Calculated properties

Crystal; Symmetry; Theory; Remark; Energy of mixing from Au5Sn and Cu5Sn in the R32 structure [meV/atom]
Cu₂Au₃Sn; P1; LDA; doubtful: the cell and its end members may not have kept one structure; -5.622
Cu₃Au₂Sn; C2; r2SCAN+SOC; doubtful; -18.58